According to r2SCAN, MgHg₅S₆ (space group R32, rhombohedral) (remark: doubtful) has an E_form of -0.4 eV atom⁻¹.
At the vdW-DF3-opt2 level, KHgH3 (space group Pm-3m) shows an E_form of 0.0 eV atom⁻¹.
At the r2SCAN level, Ga5As2Sb3 (space group R3m) shows an E_form of -0.3 eV atom⁻¹.
According to LDA, CaMgO₄ (space group R3̄, rhombohedral) (P1̄ configuration, 50% heteroatomic pairs) (remark: doubtful: it includes the strain energy of another functional's geometry) has an E_form of -2.1 eV atom⁻¹.
At the PBEsol level, SrPd₂SnP (space group I4mm, tetragonal) shows an E_form of -0.8 eV atom⁻¹.
According to PET-OMat-S (machine-learned potential), FeRhPdMn (space group I4̄m2, tetragonal) (remark: doubtful: it relaxed to a cell whose proportions differ from the given one's by over 8%) has an E_form of -0.1 eV atom⁻¹.
According to HSE06, CdSnS₂ (space group Amm2, orthorhombic) (remark: doubtful: it includes the strain energy of another functional's geometry) has an E_form of -0.4 eV atom⁻¹.
According to optB88-vdW, Pd₂S₃ (space group R3̄m, rhombohedral) has an E_form of -0.4 eV atom⁻¹.
At the BEEF-vdW level, SrCd₂YTe₄ (space group P2/m, monoclinic) shows an E_form of -0.9 eV atom⁻¹.
According to MACE-MPA-0 (machine-learned potential), CdSbSe2Cl (space group C2/m) has an E_form of -0.6 eV atom⁻¹.
At the r2SCAN level, Sn₄CGe₃ (space group P3m1, trigonal) shows an E_form of 0.4 eV atom⁻¹.
At the SCAN+rVV10 level, PbPtO₃ (space group Cmcm, orthorhombic) shows an E_form of -1.0 eV atom⁻¹.
According to r2SCAN, ScAsO4 (space group P21/c) has an E_form of -2.4 eV atom⁻¹.
At the RPA@r2SCAN level, Hf5Ta (space group P-62m) shows an E_form of 0.1 eV atom⁻¹.
At the BLYP level, NiCu₆Zn (space group P4/mmm, tetragonal) (remark: doubtful: it includes the strain energy of another functional's geometry) shows an E_form of 0.0 eV atom⁻¹.
According to SevenNet-0 (machine-learned potential), Ca₄TiSiO₈ (space group Cmmm, orthorhombic) has an E_form of -3.0 eV atom⁻¹.